First-principles data

clean Ta(110) surface, surface Ta atom (bonded to H and 10 Ta; level with the adsorbate-free surface's top heavy atom; one of 2 alike) beside the adsorbed product of the step NH3 → NH2* + H* (NH3 dissociates at a bond to H), adsorbed at a surface density of 0.81 × 10¹⁴ per cm² / RPBE ΔSCF on r2SCAN+rVV10 geometries (remark: the product may have lower forms) / core-level Ta 4f7/2 binding energy (from the Fermi level, calibrated to one measured line): 21.92 eV / core-level Ta 4f7/2 binding-energy shift (relative to the substrate's own line): 0.35 eV